Computed values

| Compound | Space group | Method | Magnetic moment per atom [μB per atom] |
|---|---|---|---|
| CuAl | Pm-3m | DFT (r2SCAN) | 0.00 |